Computed values

GaAl3O6 (space group Cm), +2.4% shear strain between [100] and [010]
functional: PBEsol
mean nearest-neighbour distance: 1.817 Å
shortest Al–neighbor distance in the first coordination shell: 1.776 Å
longest Al–neighbour distance in the first coordination sphere: 2.028 Å

GaC (space group P63/mmc, No. 194), at the lattice parameters of NbC
functional: PBE
mean nearest-neighbour distance: 2.139 Å
average distance from the Ga site to its 5 nearest neighbors: 2.172 Å

SnPtS3Se (space group P3m1), -2.4% biaxial strain in the (0001) plane, other dimensions held
functional: PBE+D3(BJ)
mean nearest-neighbour distance: 2.488 Å
shortest S–neighbor distance in the first coordination shell: 2.387 Å
longest S–neighbour distance in the first coordination sphere: 2.557 Å

InTlH2O2 (space group Amm2, No. 38), at the lattice parameters of KInH2O2
functional: rev-vdW-DF2
mean nearest-neighbour distance: 1.450 Å
mean first-shell distance at the Tl site: 2.512 Å

Y2La4O9 (space group C2/m, No. 12), under biaxial strain of -2.25% in the (001) plane, other dimensions fixed
functional: r²SCAN
mean nearest-neighbour distance: 2.303 Å
shortest La–neighbor distance in the first coordination shell: 2.308 Å
longest La–neighbour distance in the first coordination sphere: 2.755 Å

CaTiO3 (calcium titanate) (space group Imma, No. 74), at the lattice parameters of SrTiO3
functional: r²SCAN
mean nearest-neighbour distance: 2.073 Å
average distance from the Ca site to its 12 nearest neighbors: 2.779 Å

GaSe (gallium selenide), sheet, under an in-plane biaxial strain of +1%
functional: PBEsol
mean nearest-neighbour distance: 2.461 Å
z_max − z_min of the atomic positions: 4.775 Å
shortest Ga–neighbor distance in the first coordination shell: 2.443 Å
longest Ga–neighbour distance in the first coordination sphere: 2.479 Å

Sn2Si (space group Imma, No. 74), +1% axial strain along [010] at fixed cross-section
functional: r²SCAN
mean nearest-neighbour distance: 2.643 Å
shortest Sn–neighbor distance in the first coordination shell: 2.647 Å
longest Sn–neighbour distance in the first coordination sphere: 2.792 Å